Calculated properties

compound & symmetry & theory & remark & net spin moment [Bohr magnetons per atom] \\
\hline
lithium copper iron oxide Li7CuFe2O10 & C2/m & r2SCAN+U & the magnetic order is undecided & 0.10 \\
Ta4Ni & I4/m & DFT (PBE) & - & 0.00 \\